First-principles data

Within GGA-PBEsol, carbon in Fd-3m, No. 227 (+3% (001) biaxial strain, out-of-plane dimension fixed) is found to have an energy relative to the unstrained structure of 35.85 meV per atom and a mean in-plane stress (negative in compression) of 32.16 GPa.